Calculated properties

Cs2NaVI6 (space group P-3m1) by MS2 (remark: doubtful: the run may have ended in a false, metastable or unconverged electronic or spin state) → near-Fermi-level density of states (DOS, window half-width ≈ 0.2 eV) 0.526 states/eV per atom, degree of spin polarisation around E_F 99.99 %
TiNi4Au (space group F-43m), 10 GPa by GGA-PBEsol → near-Fermi-level density of states (DOS, window half-width ≈ 0.2 eV) 0.611 states/eV per atom
MoNiAg2Al6 (space group Amm2), -2% axial strain in the [100] direction by MS-PBEl → near-Fermi-level density of states (DOS, window half-width ≈ 0.2 eV) 0.313 states/eV per atom
VRuNiSi3 (space group Pmm2) by r2SCAN+rVV10 → near-Fermi-level density of states (DOS, window half-width ≈ 0.2 eV) 0.427 states/eV per atom
BaSrAu3 (space group Amm2) by SCAN → near-Fermi-level density of states (DOS, window half-width ≈ 0.2 eV) 0.407 states/eV per atom
MnS2 (space group P-3m1), +2.4% equibiaxial strain in (0001) by rev-vdW-DF2+SOC → near-Fermi-level density of states (DOS, window half-width ≈ 0.2 eV) 0.463 states/eV per atom, highest spin moment of any atom 2.830 Bohr magnetons, largest single-atom μ_orb (magnitude) 0.002 Bohr magnetons [measured: unstrained MnS2 (pyrite, Pa-3): ordered moment 5 μB (for Mn)]
Ta4Co3 (space group P6/mmm) by GGA-PBEsol → near-Fermi-level density of states (DOS, window half-width ≈ 0.2 eV) 0.935 states/eV per atom
Zr8Pt (space group I4/mmm) by GGA-PBEsol → near-Fermi-level density of states (DOS, window half-width ≈ 0.2 eV) 1.486 states/eV per atom
CaIn2Sb (space group P4/mmm), at 4.5 GPa by GGA-PBEsol → near-Fermi-level density of states (DOS, window half-width ≈ 0.2 eV) 0.433 states/eV per atom
Sc3Ag2In (space group P4/mmm) by LDA → near-Fermi-level density of states (DOS, window half-width ≈ 0.2 eV) 0.917 states/eV per atom
Si2Ge3C (space group P3m1) by HSE → near-Fermi-level density of states (DOS, window half-width ≈ 0.2 eV) 0.059 states/eV per atom
Zr2Co2Sn (space group P4/mbm), -1.5% axial strain in the [001] direction by BEEF-vdW → near-Fermi-level density of states (DOS, window half-width ≈ 0.2 eV) 0.774 states/eV per atom, strain energy 1.286 meV per atom, σ (uniaxial, tension positive) -1.802 GPa
rocksalt GaTe, +1% axial strain in the [110] direction by LAK → near-Fermi-level density of states (DOS, window half-width ≈ 0.2 eV) 0.424 states/eV per atom, average electron speed at the Fermi level 10.74 10⁵ m/s, strain energy 0.426 meV per atom, σ (uniaxial, tension positive) 0.653 GPa
Ca2VO4 (space group I4/mmm) by r²SCAN → near-Fermi-level density of states (DOS, window half-width ≈ 0.2 eV) 0.261 states/eV per atom, degree of spin polarisation around E_F 91.87 %, highest spin moment of any atom 0.962 Bohr magnetons
Ta3Pd2 (space group I4/mmm) by LAK → near-Fermi-level density of states (DOS, window half-width ≈ 0.2 eV) 0.642 states/eV per atom
TlInSe (space group C2/m), +0.5% equibiaxial strain in (001) by LDA → near-Fermi-level density of states (DOS, window half-width ≈ 0.2 eV) 0.234 states/eV per atom
Mn3N (space group P-6m2) by LDA → near-Fermi-level density of states (DOS, window half-width ≈ 0.2 eV) 0.660 states/eV per atom, average electron speed at the Fermi level 3.431 10⁵ m/s
Mo3PtB4 (space group Pmmm) by optB86b-vdW → near-Fermi-level density of states (DOS, window half-width ≈ 0.2 eV) 0.485 states/eV per atom
Cu4ZnSn (space group C2/m) by GGA-PBEsol → near-Fermi-level density of states (DOS, window half-width ≈ 0.2 eV) 0.256 states/eV per atom
Pt2AuSn4 (space group R-3m) by r2SCAN+rVV10 → near-Fermi-level density of states (DOS, window half-width ≈ 0.2 eV) 0.304 states/eV per atom
Ti4CN3 (space group Cmmm) by r²SCAN → near-Fermi-level density of states (DOS, window half-width ≈ 0.2 eV) 0.362 states/eV per atom
TiNi3Au2 (space group Cmmm) by BEEF-vdW → near-Fermi-level density of states (DOS, window half-width ≈ 0.2 eV) 0.545 states/eV per atom
Ta5Rh4Co (space group P4/mmm) by HSE → near-Fermi-level density of states (DOS, window half-width ≈ 0.2 eV) 0.542 states/eV per atom
TiZnSn (space group P63/mmc) by LDA → near-Fermi-level density of states (DOS, window half-width ≈ 0.2 eV) 1.094 states/eV per atom, degree of spin polarisation around E_F 8.07 %, highest spin moment of any atom 0.278 Bohr magnetons
Nb5MoSn2 (space group P-4m2), -3% equibiaxial strain in (001) by r²SCAN → near-Fermi-level density of states (DOS, window half-width ≈ 0.2 eV) 0.788 states/eV per atom, strain energy 39.14 meV per atom, avg. in-plane stress (+ = tension) -12.15 GPa
ordered LaGe0.25Si0.75 (space group Pmm2) by r²SCAN → near-Fermi-level density of states (DOS, window half-width ≈ 0.2 eV) 0.857 states/eV per atom
Sr2NiCuP2 (space group P-6m2) by r2SCAN+SOC → near-Fermi-level density of states (DOS, window half-width ≈ 0.2 eV) 0.363 states/eV per atom
InYGa (space group P-62m) by HSE → near-Fermi-level density of states (DOS, window half-width ≈ 0.2 eV) 0.476 states/eV per atom
Al3Sb2Se (space group Immm) by GGA-PBEsol → near-Fermi-level density of states (DOS, window half-width ≈ 0.2 eV) 0.269 states/eV per atom, G_VRH 39.83 GPa, Hill-averaged Young's modulus 100.6 GPa, ν (Hill average) 0.263, v_L (polycrystal) 4.918 km s⁻¹, polycrystalline shear wave velocity 2.788 km s⁻¹
Au4Zn2Al (space group I4/mmm), +1.6% equibiaxial strain in (001) by SCAN+rVV10 → near-Fermi-level density of states (DOS, window half-width ≈ 0.2 eV) 0.287 states/eV per atom
NbC (space group P-6m2), -0.8% axial strain in the [0001] direction by r²SCAN → near-Fermi-level density of states (DOS, window half-width ≈ 0.2 eV) 0.787 states/eV per atom, average electron speed at the Fermi level 3.683 10⁵ m/s, strain energy 1.479 meV per atom, σ (uniaxial, tension positive) -5.093 GPa
Ta5Cr4Ni (space group P4/mmm) by BLYP → near-Fermi-level density of states (DOS, window half-width ≈ 0.2 eV) 1.001 states/eV per atom